First-principles data

RPBE ΔSCF on r2SCAN+rVV10 geometries predicts that a surface Ru atom (bonded to H, 6 Al and 4 Ru, and to Si of the adsorbate; 0.1 Å above the adsorbate-free surface's top heavy atom; one of 2 alike) beside reacted SiH3(NMe2) (split into C2H7NSi (on Al and Ru) and 2 × H (on Ru)) on bare RuAl(110) (coverage 1.00 per nm²) (remark: its lab check passed, but had no case like this; other products may be lower) has a ruthenium 3d5/2 core-electron binding energy shift (ΔCEBE) from the same level in the substrate of 0.26 eV.